Simulation summary

With PBEsol, we obtain for the (010) surface of Nb₃InO₉ (#4) (remark: may be polar) a surface energy of 0.88 J/m2.
Calculations on the (11-20) surface of TiNb4Mo3 (R-3m) with PBEsol yield a surface energy of 2.62 J/m2.
Calculations on the (100) surface of ScY₃S₆ (#58) with r2SCAN (remark: may be polar) yield a surface energy of 0.79 J/m2.
With r2SCAN+rVV10, we obtain for the (110) surface of tetragonal silver indium disulfide a surface energy of 0.56 J/m2.
Calculations on the (31-1) surface of Sn₂Mg₂As₃P (#5) with r2SCAN yield a surface energy of 0.70 J/m2.
Calculations on the (101) surface of ZnMg₂Te₃ (#9) with r2SCAN yield a surface energy of 0.36 J/m2.
With r2SCAN, we obtain for the (10-12) surface of Mn3Pt (P63/mmc) a surface energy of 1.74 J/m2.
With r2SCAN, we obtain for the (110) surface of HfTe₄ (#124) a surface energy of 0.13 J/m2.